DFT results

B2 AlRu (space group Pm-3m) by SCAN => ΔHf -0.82 eV per atom; vs experimental value: formation enthalpy = -120 kJ/mol
CdSnSbBi (space group Pmm2) by LDA (remark: doubtful: it includes the strain energy of another functional's geometry) => ΔHf 0.09 eV per atom
rhombohedral Pb2ZrSnO6 (space group R3m) by PBEsol (remark: doubtful: it includes the strain energy of another functional's geometry) => ΔHf -1.99 eV per atom
hexagonal GaP (space group P63/mmc) by WC (remark: doubtful: it includes the strain energy of another functional's geometry) => ΔHf -0.02 eV per atom; vs experimental value: GaP (cubic, F-43m): formation enthalpy = -102 kJ/mol
trigonal Tl2Ga2Se3Te (space group P3m1) by PBE (remark: doubtful: it includes the strain energy of another functional's geometry) => ΔHf -0.29 eV per atom
orthorhombic In6PAs3Sb2 (space group Pmm2) by r2SCAN (remark: doubtful: it includes the strain energy of another functional's geometry) => ΔHf -0.30 eV per atom
TaTi3S8 (space group P-3m1) by LDA => ΔHf -1.40 eV per atom
monoclinic Hf2ZrSnS8 (space group P2/m) by LDA (remark: doubtful: it includes the strain energy of another functional's geometry) => ΔHf -1.36 eV per atom
Na4PNF2 (space group P3m1) by PET-MAD-S 1.6 (machine-learned potential) => ΔHf -1.43 eV per atom
hexagonal CaCuSi (space group P-62m) by r2SCAN (remark: doubtful: it includes the strain energy of another functional's geometry) => ΔHf -0.27 eV per atom
YHO2 (space group Pnma) by MACE-MPA-0 (machine-learned potential) => ΔHf -2.78 eV per atom
tetragonal BaCa2Sn3O9 (space group P4/mmm) by PBEsol => ΔHf -2.24 eV per atom
LaLuO3 (space group P3m1) by MACE-MPA-0 (machine-learned potential) => ΔHf -3.62 eV per atom
orthorhombic Pb2SSe (space group Amm2) by rev-vdW-DF2 => ΔHf -0.57 eV per atom
trigonal CoPtAsI (space group P3m1) by PBEsol => ΔHf 0.03 eV per atom
trigonal In2AlP2As (space group P3m1) by PET-OMAD-S (machine-learned potential) => ΔHf -0.28 eV per atom
Pb2SnTiS6 (space group Pm) by PET-MAD-S 1.6 (machine-learned potential) (remark: doubtful: it includes the strain energy of another functional's geometry) => ΔHf -0.77 eV per atom
Li2Co3VO8 (space group R-3m) by PBE (remark: doubtful: it includes the strain energy of another functional's geometry) => ΔHf -1.60 eV per atom
monoclinic Sc3AlO6 (space group Cm) by PBEsol => ΔHf -3.40 eV per atom
orthorhombic Li2SbNbO6 (space group Amm2) by PBEsol => ΔHf -1.98 eV per atom
Zr3Ge3N8 (space group Imm2) by PBEsol => ΔHf -0.70 eV per atom
tetragonal Th2Ag (space group I4/mcm) by SevenNet-0 (machine-learned potential) => ΔHf -0.08 eV per atom
orthorhombic ZnNiB (space group Pmn21) by PBE => ΔHf 0.03 eV per atom
rhombohedral Mo4Te3 (space group R-3m) by PBE+D3(BJ) => ΔHf 0.33 eV per atom
orthorhombic CaCuOSe (space group Cmcm) by WC => ΔHf -1.44 eV per atom
In4GaPAs4 (space group I-4m2) by PBE => ΔHf -0.26 eV per atom
stishovite (SiO2) (space group P42/mnm) by LAK => ΔHf -2.84 eV per atom; vs experimental value: formation enthalpy = -874.4 kJ/mol (stishovite, 298 K)
B33 CuZr by SCAN (remark: doubtful: it includes the strain energy of another functional's geometry) => ΔHf -0.19 eV per atom
Sr4V2AgO9 (space group Fmm2) by PBE+U => ΔHf -2.66 eV per atom
hexagonal RbBa2PCl2 (space group P-6m2) by PET-OMat-S (machine-learned potential) => ΔHf -1.77 eV per atom
trigonal InGaN2 (space group P3m1) by PBEsol => ΔHf -0.25 eV per atom
TaNbMo2 (space group Cmm2) by PBEsol => ΔHf -0.07 eV per atom